DFT results

compound	symmetry	functional	volume [Å³/atom]
LuHfN	P3m1	DFT (r2SCAN)	16.7
Ac7CoN2	P-3m1	DFT (r2SCAN)	33.6
Ca2Ir6Pt3B6	C222	DFT (r2SCAN)	14.0
Ti15Ga2Sn3	R3m	DFT-PBE	17.4